Q: What does HSE06 ΔSCF give for a Zr atom (bonded to 7 O at 1.99 to 2.35 Å; 2.0 Å from the defect's centre; 2.4 Å into the amorphous ZrO2 from the interface) at an O vacancy (charge +2; 4.2 Å into the amorphous ZrO2 from the interface) in a stack of non-crystalline ZrO2 layer over a non-crystalline Al2O3 underlayer (remark: atoms' shifts narrowly missed their lab check; one small model of the interface; includes a wider rearrangement of the stack; atoms move off their sites)?
A: The core-level Zr 3d binding-energy shift (relative to the mean line inside the amorphous ZrO2 without the defect) is 0.59 eV.